DFT results

Formula; Case; Functional; Remark; Result
ZnO (P63mc) at a doping level of 2.6×10²¹ cm⁻³ (6.25% substitution of Zn by As); periodic array of neutral dopants, at the undoped r2SCAN lattice, site symmetry m; r2SCAN meta-GGA; the same calculation in HSE06 missed its lab check; Δm*_opt/m*_opt due to SOC (rigid-band undoped host, same electron count) 0.0 %
isolated In adatom on Cl-covered Si(111) (Cl bound 1:1 to the top-layer Si atoms); -; GGA-PBEsol; the same calculation in r2SCAN+rVV10 missed its lab check on barriers; lowest hopping diffusion barrier 0.134 eV
La,H-codoped polar orthorhombic ZrO2 (Pca2₁) with La on 3.12% of cation sites and H on 1.56% of anion sites; mechanically free, single Zr31LaO63H SQS, monodomain, long axis as 1, polarization as 3, sign of P taken from the fluorite reference; DFT-LDA; not checked against measurements; "C44 86 GPa; C55 89 GPa; C66 124 GPa"
As vacancy in the interfacial region between HfO2 and the Ga-terminated GaAs(001) substrate; IF 1, upper cation-terminated (001) GaAs face against HfO2, depth 4.7 Å in GaAs, NN: 4 Ga; TASK; "one site in one model; not converged with the cell's size; the same calculation in HSE06 missed its lab check"; (+1/-1) charge transition level above the VBM of GaAs 0.62 eV